DFT results

[LDA] MoN3Nb2(100) surface in Cmcm, d_slab = 13.1 Å: work function Φ = 4.15 eV
[PBE] BiSb3SeTe5(010) surface in Cm, d_slab = 6.4 Å: average nearest-neighbour interatomic distance = 2.811 angstrom, separation of the film's two opposite outermost atomic planes = 4.708 angstrom, minimum interatomic distance = 2.479 angstrom
[vdW-DF-C09] CdInO4Sc in R3m, neutral vacancy on the cadmium sublattice, vs. pure elements, 28 atoms/cell (remark: doubtful: it includes the strain energy of another functional's geometry): defect formation energy = 5.69 eV
[PBE] LiPd, (11-20)-cut slab, ~10 Å thick, outermost Li replaced by Zn (remark: doubtful): DOS within ~0.2 eV of EF = 0.331 states/eV per atom
[PBE+rVV10L] 2H-Te2W: average volume per atom = 25.5 A^3/atom
[PBEsol] O3Sb2(001) surface in Pccn, d_slab = 10.8 Å: computed direct gap Eg,dir = 2.030 eV; vs measured: bulk O3Sb2 (orthorhombic, Pccn): optical gap = 3.3 eV
[PBEsol] beta-Si3N4 in P63/m, neutral N interstitial, 28-atom cell: total spin moment ms of the cell = 1 μ_B, max. atomic spin moment ms = 0.462 μ_B
[PBE] Hf2N6TiWZr2 in C2: formation energy from the elements = -1.44 eV per atom